Zn<sub>4</sub>RhNi<sub>3</sub> (Pmmm, orthorhombic) was studied in DFT-r2SCAN, where its shortest Ni–Zn bond length equals 2.45 Å and its shortest Rh–Zn bond length equals 2.51 Å. CuGdRaS<sub>3</sub> (Cmcm, orthorhombic) was studied in DFT-r2SCAN, where its shortest Cu–S bond length equals 2.33 Å, its shortest Gd–S bond length equals 2.73 Å and its shortest Ra–S bond length equals 3.23 Å. Within r2SCAN+rVV10, C<sub>12</sub>H<sub>36</sub>Br<sub>8</sub>N<sub>6</sub>O<sub>2</sub>Pd<sub>3</sub> (P-1, triclinic) is found to have a shortest H–O bond length of 0.97 Å, a shortest N–H bond length of 1.02 Å, a shortest H–C bond length of 1.09 Å, a shortest N–Pd bond length of 2.05 Å, a shortest H–Br bond length of 2.36 Å and a shortest Pd–Br bond length of 2.45 Å. Within DFT-r2SCAN, CuPd<sub>8</sub>Si<sub>2</sub> (C2/m, monoclinic) is found to have a shortest Pd–Si bond length of 2.35 Å and a shortest Pd–Cu bond length of 2.55 Å. BiCo2F9 (C2) was studied in r2SCAN+U, where its shortest Co–F bond length equals 1.85 Å and its shortest Bi–F bond length equals 2.21 Å. Ir<sub>3</sub>Ge<sub>2</sub>P<sub>2</sub> (P2<sub>1</sub>/c, monoclinic) was studied in DFT-r2SCAN, where its shortest Ir–P bond length equals 2.27 Å and its shortest Ir–Ge bond length equals 2.48 Å. Within DFT-r2SCAN, MnNiS<sub>4</sub> (Imma, orthorhombic) is found to have a shortest Ni–S bond length of 2.27 Å and a shortest Mn–S bond length of 2.32 Å. Within DFT-r2SCAN, GaZnZr (P-6m2, hexagonal) is found to have a shortest Zn–Ga bond length of 2.46 Å and a shortest Zr–Zn bond length of 2.95 Å. Within DFT-r2SCAN, GaPdZrLi (F-43m, cubic) is found to have a shortest Li–Ga bond length of 2.73 Å, a shortest Li–Zr bond length of 2.73 Å and a shortest Zr–Pd bond length of 2.73 Å. C<sub>8</sub>H<sub>19</sub>N<sub>2</sub>O<sub>2</sub>PS<sub>2</sub> (P-1, triclinic) was studied in r2SCAN+rVV10, where its shortest H–N bond length equals 1.02 Å, its shortest C–H bond length equals 1.09 Å, its shortest C–N bond length equals 1.33 Å, its shortest C–O bond length equals 1.48 Å, its shortest P–O bond length equals 1.58 Å and its shortest C–S bond length equals 1.69 Å. AmTh<sub>2</sub>As<sub>3</sub> (Immm, orthorhombic) was studied in r2SCAN+rVV10, where its shortest Th–As bond length equals 2.99 Å and its shortest Am–As bond length equals 3.00 Å. Within DFT-r2SCAN, AlIn<sub>4</sub>Mg<sub>3</sub>Sr<sub>2</sub> (P-4m2, tetragonal) is found to have a shortest Mg–In bond length of 2.81 Å, a shortest In–Al bond length of 2.88 Å and a shortest Sr–In bond length of 3.54 Å. VNp<sub>2</sub>Ba<sub>3</sub>O<sub>9</sub> (P-3m1, trigonal) was studied in DFT-r2SCAN, where its shortest V–O bond length equals 2.00 Å, its shortest Np–O bond length equals 2.18 Å and its shortest Ba–O bond length equals 2.97 Å. Ta3VS6 (P6322) was studied in DFT-r2SCAN, where its shortest V–S bond length equals 2.43 Å and its shortest Ta–S bond length equals 2.47 Å. HfNiGa2 (Cmcm) was studied in DFT-r2SCAN, where its shortest Ni–Ga bond length equals 2.42 Å and its shortest Hf–Ni bond length equals 2.68 Å. Zn<sub>16</sub>RuY<sub>2</sub> (R3m, rhombohedral) was studied in DFT-r2SCAN, where its first-neighbor distance r(Zn–Zn) equals 2.51 Å, its shortest Ru–Zn bond length equals 2.58 Å, its shortest Y–Ru bond length equals 2.93 Å and its shortest Y–Zn bond length equals 3.07 Å. Within DFT-r2SCAN, SnZrLi<sub>2</sub>Se<sub>4</sub> (P2/m, monoclinic) is found to have a shortest Zr–Se bond length of 2.69 Å, a shortest Li–Se bond length of 2.73 Å and a shortest Sn–Se bond length of 2.90 Å. Within DFT-r2SCAN, La4CoPt (C2/c) is found to have a shortest La–Co bond length of 2.42 Å and a shortest La–Pt bond length of 3.03 Å. Within r2SCAN+U, Ni2O3 (Ia-3) is found to have a shortest Ni–O bond length of 1.87 Å. Within DFT-r2SCAN, Pd<sub>3</sub>RhBa<sub>2</sub>Sb<sub>4</sub> (P-4m2, tetragonal) is found to have a shortest Pd–Sb bond length of 2.69 Å, a shortest Rh–Sb bond length of 2.69 Å and a shortest Ba–Rh bond length of 3.56 Å. IrLaSiN (P4/nmm, tetragonal) was studied in DFT-r2SCAN, where its shortest Si–N bond length equals 1.75 Å, its shortest Ir–Si bond length equals 2.37 Å and its shortest La–N bond length equals 2.43 Å. Within r2SCAN+rVV10, Cu<sub>2</sub>Fr<sub>2</sub>Cl<sub>5</sub> (Imma, orthorhombic) is found to have a shortest Cu–Cl bond length of 2.20 Å and a shortest Fr–Cl bond length of 3.39 Å. Within r2SCAN+rVV10, Be<sub>2</sub>CaRb<sub>2</sub>Se<sub>4</sub> (C2/m, monoclinic) is found to have a shortest Be–Se bond length of 2.18 Å, a shortest Ca–Se bond length of 2.86 Å and a shortest Rb–Se bond length of 3.38 Å. Within DFT-r2SCAN, Sn<sub>2</sub>GaY<sub>8</sub> (C2/m, monoclinic) is found to have a shortest Y–Ga bond length of 2.98 Å and a shortest Y–Sn bond length of 3.13 Å. Within r2SCAN+rVV10, C<sub>26</sub>H<sub>27</sub>NO<sub>4</sub> (P1, triclinic) is found to have a shortest C–H bond length of 1.08 Å, a shortest C–O bond length of 1.21 Å, a first-neighbor distance r(C–C) of 1.38 Å and a shortest C–N bond length of 1.44 Å. Within r2SCAN+rVV10, Tl<sub>3</sub>SeBr (C2/m, monoclinic) is found to have a shortest Tl–Se bond length of 2.96 Å and a shortest Tl–Br bond length of 3.31 Å. Within r2SCAN+U, SnUNa<sub>2</sub>Cl<sub>8</sub> (P2/m, monoclinic) is found to have a shortest U–Cl bond length of 2.64 Å, a shortest Sn–Cl bond length of 2.71 Å and a shortest Na–Cl bond length of 2.72 Å. InBa<sub>5</sub>Te<sub>6</sub> (C2/m, monoclinic) was studied in r2SCAN+rVV10, where its shortest In–Te bond length equals 3.31 Å and its shortest Ba–Te bond length equals 3.45 Å. Within DFT-r2SCAN, IrCoZrMg (F-43m, cubic) is found to have a shortest Mg–Co bond length of 2.74 Å, a shortest Mg–Ir bond length of 2.74 Å and a shortest Zr–Co bond length of 2.74 Å. Within r2SCAN+rVV10, YKI<sub>4</sub> (C2/m, monoclinic) is found to have a shortest Y–I bond length of 2.98 Å and a shortest K–I bond length of 3.46 Å. Within DFT-r2SCAN, Ru<sub>3</sub>TaY<sub>2</sub> (Cmmm, orthorhombic) is found to have a shortest Ta–Ru bond length of 2.66 Å and a shortest Y–Ru bond length of 2.79 Å. Pd<sub>5</sub>TaAs (P4/mmm, tetragonal) was studied in DFT-r2SCAN, where its shortest Pd–As bond length equals 2.55 Å, its first-neighbor distance r(Pd–Pd) equals 2.77 Å and its shortest Ta–Pd bond length equals 2.77 Å.